Calculated properties

K5AgO2Se in P4/mmm, #123, -2% uniaxial strain along [001] / HSE06 / a-axis lattice constant: 5.310 Å / length of lattice vector c: 9.083 Å / density ρ: 2.687 g/cm³ / nearest-neighbor distance averaged over all atoms: 2.522 Å / minimum first-shell distance around O: 1.998 Å / d_max from O to its first coordination shell: 1.998 Å
Ca2PtRhSi2 in P21/m, -1.5% biaxial strain in the (001) plane / r2SCAN / a-axis lattice constant: 7.142 Å / b-axis lattice constant: 3.987 Å / length of lattice vector c: 8.191 Å / density ρ: 6.185 g/cm³ / nearest-neighbor distance averaged over all atoms: 2.630 Å / minimum first-shell distance around Pt: 2.466 Å